| Formula | Symmetry | Method | Result | experimental value |
|---|---|---|---|---|
| Li₃S₄Ta | #121 | r2SCAN+rVV10 | theoretical density 3.21 g/cc; energy above the convex hull of competing phases 48 meV per atom; cohesive energy 4.53 eV atom⁻¹ | - |
| B₂Fe₂Th | #139 | DFT-r2SCAN | theoretical density 9.32 g/cc; energy above the convex hull of competing phases 52 meV per atom; cohesive energy 5.81 eV atom⁻¹; Fermi-level density of states 0.46 per eV per atom | - |
| LiNbS₄Sr | #82 | DFT-PBE | theoretical density 2.95 g/cc; energy above the convex hull of competing phases 57 meV per atom; cohesive energy 4.55 eV atom⁻¹ | - |
| lithium hafnate (Li₂HfO₃) | #12 | DFT-PBE | theoretical density 6.38 g/cc; energy above the convex hull of competing phases 32 meV per atom; cohesive energy 5.91 eV atom⁻¹ | Li2HfO3 (Cc): density 6.54 g/cm³ (directly measured, not X-ray density) |
| Li₂O₄ScTm | #166 | DFT-r2SCAN | theoretical density 5.56 g/cc | - |
| copper thiochromite (CuCr₂S₄) | #11 | DFT-PBE | theoretical density 4.24 g/cc; energy above the convex hull of competing phases 201 meV per atom; cohesive energy 3.87 eV atom⁻¹; Fermi-level density of states 0.41 per eV per atom | - |
| gold(I) oxide in the cuprite structure | - | DFT-r2SCAN | theoretical density 12.88 g/cc; cohesive energy 3.17 eV atom⁻¹ | - |
| β-PdCl2 | R-3 | r2SCAN+rVV10 | theoretical density 4.30 g/cc; energy above the convex hull of competing phases 5 meV per atom; cohesive energy 3.06 eV atom⁻¹ | PdCl2 (orthorhombic, Pnnm): density 4 g/cm³ (291 K); PdCl2 (phase not stated): cohesive energy 2.83 eV per atom (heats of formation) |
| Al₃Ba₃C₁₆ | #191 | r2SCAN+rVV10 | theoretical density 3.37 g/cc; energy above the convex hull of competing phases 89 meV per atom; cohesive energy 6.51 eV atom⁻¹; Fermi-level density of states 0.26 per eV per atom | - |
| CrO₄Sc | #141 | r2SCAN+U | theoretical density 3.84 g/cc | - |
| AlGeSc | #63 | DFT-r2SCAN | theoretical density 4.48 g/cc; energy above the convex hull of competing phases -25 meV per atom; cohesive energy 4.47 eV atom⁻¹; Fermi-level density of states 0.31 per eV per atom | - |
| Sr4Ni2O3(AsO4)2 | R-3m | DFT-r2SCAN | theoretical density 5.25 g/cc; energy above the convex hull of competing phases 73 meV per atom; cohesive energy 5.03 eV atom⁻¹ | - |
| Y₃CHSe₂ | #194 | DFT-r2SCAN | theoretical density 5.53 g/cc; energy above the convex hull of competing phases 8 meV per atom | - |
| lead scandium tantalate (Pb₂ScTaO₆) | #146 | DFT-PBE | theoretical density 8.78 g/cc; energy above the convex hull of competing phases -5 meV per atom; cohesive energy 6.05 eV atom⁻¹ | - |
| Be4SiN4 | P3m1 | DFT-r2SCAN | theoretical density 2.96 g/cc; energy above the convex hull of competing phases 108 meV per atom; cohesive energy 5.53 eV atom⁻¹ | - |
| AgCsF₂ | #123 | DFT-r2SCAN | theoretical density 4.68 g/cc; cohesive energy 3.30 eV atom⁻¹ | - |
| OTi₃ | #166 | DFT-PBEsol | theoretical density 5.04 g/cc; Fermi-level density of states 0.88 per eV per atom | - |
| BIr₅OsTi₂ | #129 | DFT-r2SCAN | theoretical density 16.98 g/cc; energy above the convex hull of competing phases 22 meV per atom; cohesive energy 7.29 eV atom⁻¹; Fermi-level density of states 0.27 per eV per atom | - |
| AuBa₃I₃O₂ | #155 | DFT-PBE | theoretical density 5.29 g/cc; energy above the convex hull of competing phases 49 meV per atom; cohesive energy 3.96 eV atom⁻¹ | - |
| Cl₁₁K₇Rb₂ | #2 | r2SCAN+rVV10 | theoretical density 2.19 g/cc; energy above the convex hull of competing phases 29 meV per atom; cohesive energy 3.19 eV atom⁻¹ | - |
| AlB₂Mn₆ | #140 | DFT-r2SCAN | theoretical density 6.34 g/cc; energy above the convex hull of competing phases 176 meV per atom; cohesive energy 4.03 eV atom⁻¹; Fermi-level density of states 0.39 per eV per atom | - |
| GeLaRh | #129 | DFT-PBE | theoretical density 7.96 g/cc; cohesive energy 5.32 eV atom⁻¹; Fermi-level density of states 0.35 per eV per atom | - |
| ZnSiF6 | R-3 | DFT-PBE | theoretical density 3.57 g/cc; energy above the convex hull of competing phases 19 meV per atom; cohesive energy 4.39 eV atom⁻¹ | - |
| URh2Si2 | I4/mmm | DFT-PBE | theoretical density 10.19 g/cc; energy above the convex hull of competing phases -65 meV per atom; cohesive energy 6.19 eV atom⁻¹; Fermi-level density of states 1.01 per eV per atom | - |